strontium gallium tantalate (I4/m), Cl<sub>O</sub> defect (6-fold site), 1 in 24 by GGA-PBE (remark: doubtful: the moment doesn't fit the electron count, so bands are partly filled on this k-mesh) => net μ<sub>spin</sub> per cell 0.553 μ_B, highest spin magnetic moment among all atomic sites 0.186 μ_B
HfZrTi<sub>2</sub>O<sub>8</sub> (Cmm2), Bi<sub>Hf</sub> defect, 1 in 4 by GGA-PBEsol => net μ<sub>spin</sub> per cell 0.998 μ_B, highest spin magnetic moment among all atomic sites 0.107 μ_B
Li4NF (I41/a), neutral N vacancy, 24-atom cell by GGA-PBEsol (remark: doubtful) => net μ<sub>spin</sub> per cell 0.208 μ_B, highest spin magnetic moment among all atomic sites 0.003 μ_B
InFe<sub>3</sub>O<sub>6</sub> (R3), Hg<sub>In</sub> defect, 1 in 4 by GGA-PBEsol => net μ<sub>spin</sub> per cell 19 μ_B, highest spin magnetic moment among all atomic sites 3.514 μ_B
Mg<sub>4</sub>GeSiO<sub>8</sub> (P3m1), neutral V<sub>Mg</sub> defect (site 1 of 2), 28-atom cell by GGA-PBE => net μ<sub>spin</sub> per cell 2 μ_B, highest spin magnetic moment among all atomic sites 0.222 μ_B
CsY<sub>2</sub>CAs (P4mm), Ca<sub>Y</sub> defect, under +1% of biaxial strain in the (001) plane (on the ordered crystal's own axes), 12.5% Ca by PBE0 (remark: doubtful) => net μ<sub>spin</sub> per cell 0.000 μ_B, highest spin magnetic moment among all atomic sites 0.000 μ_B
Ga<sub>2</sub>Al<sub>2</sub>NP<sub>3</sub> (C2), Si<sub>N</sub> defect, 1 in 4 by PBE+D3(BJ) (remark: doubtful) => net μ<sub>spin</sub> per cell 0.106 μ_B, highest spin magnetic moment among all atomic sites 0.035 μ_B
lead(II) titanate (Cmm2), N<sub>O</sub> defect (2-fold site), under +1% of biaxial strain in the (110) plane, 1 in 18 by GGA-PBE => net μ<sub>spin</sub> per cell 1 μ_B, highest spin magnetic moment among all atomic sites 0.447 μ_B
Hf<sub>2</sub>ZrS<sub>2</sub>Se<sub>4</sub> (Cm), As<sub>S</sub> defect, 1 in 6 by r²SCAN+D3(BJ) (remark: doubtful) => net μ<sub>spin</sub> per cell 0.250 μ_B, highest spin magnetic moment among all atomic sites 0.053 μ_B
germanium disulphide (C2/m), Al<sub>Ge</sub> defect, 1 in 12 by DFT-LDA (remark: doubtful: the moment doesn't fit the electron count, so bands are partly filled on this k-mesh) => net μ<sub>spin</sub> per cell 0.850 μ_B, highest spin magnetic moment among all atomic sites 0.151 μ_B
ordered Ga<sub>1.5</sub>Al<sub>0.5</sub>O<sub>3</sub> (R3), neutral V<sub>Ga</sub> defect (site 2 of 3), 40-atom cell by AM05 => net μ<sub>spin</sub> per cell 3 μ_B, highest spin magnetic moment among all atomic sites 0.373 μ_B
TiGeO4 (Pnc2), Bi substituting for Ti, 1 in 4 by GGA-PBE (remark: doubtful) => net μ<sub>spin</sub> per cell 0.151 μ_B, highest spin magnetic moment among all atomic sites 0.028 μ_B
LiAuO (Cmme), neutral V<sub>Li</sub> defect, 24-atom cell by r²SCAN+rVV10 (remark: doubtful) => net μ<sub>spin</sub> per cell 0.025 μ_B, highest spin magnetic moment among all atomic sites 0.004 μ_B
rocksalt rubidium hydride, neutral V<sub>H</sub> defect, 32-atom cell by r2SCAN meta-GGA => net μ<sub>spin</sub> per cell 1 μ_B, highest spin magnetic moment among all atomic sites 0.016 μ_B
wurtzite magnesium monoxide (P6<sub>3</sub>mc), neutral V<sub>Mg</sub> defect, 48-atom cell by GGA-PBE => net μ<sub>spin</sub> per cell 2 μ_B, highest spin magnetic moment among all atomic sites 0.343 μ_B
GST-124, Ga<sub>Ge</sub> defect in a sheet, 1 in 4 by DFT-LDA (remark: doubtful) => net μ<sub>spin</sub> per cell 0.000 μ_B, highest spin magnetic moment among all atomic sites 0.000 μ_B